At the r²SCAN+U level, Ca2TaMoO6 (space group P2_1/c, no. 14) shows a largest atomic moment of 1.70 μB, a magnetisation of 0.00 T and a lead of parallel spins over the best other order of -14 meV per magnetic atom.
At the r2SCAN level, the (310) surface of Zr3P (space group P42/n) shows a surface energy of 1.88 J/m2.